r2SCAN predicts that an O atom (bonded to 2 In and 2 Zn; 3.31 Å from the defect) at an O vacancy (charge +2; the missing O was bonded to 2 In and 1 Zn; nearest metals In at 2.1 Å, In at 2.4 Å, Zn at 2.7 Å, Ga at 3.1 Å and Zn at 3.4 Å) in amorphous In-Ga-Zn oxide (In:Ga:Zn = 2:1:2) (remark: not checked against measurements; a learned potential made the glass; without the cell's charged background, about 0.2 eV higher per unit of positive charge; with the core hole its sign may differ) has a ΔEB(O 1s, initial state) with respect to the pristine-film O average of 0.48 eV and a ΔEB(O 1s, initial state) with respect to the same site in the defect-free cell of 0.14 eV.